{"formula": "Ga-Zn-O in the amorphous phase (Ga:Zn at. ratio 1:2)", "case": "Zn atom (bonded to 4 O; to 5 O without the defect; 3.70 Å from the defect) at an O vacancy (charge 0; the missing O was bonded to 1 Ga and 3 Zn; nearest metals Zn at 1.4 Å, Zn at 1.8 Å, Zn at 1.8 Å, Ga at 3.2 Å and Zn at 3.2 Å)", "xc": "r²SCAN", "remark": "not checked against measurements; a learned potential made the glass; includes a lasting rearrangement of the glass; with the core hole its sign may differ", "initial-state ΔBE(Zn 1s) vs. the Zn mean in the defect-free film [eV]": 0.26, "initial-state chemical shift of the Zn 1s XPS binding energy from the same atom's defect-free value [eV]": 0.18}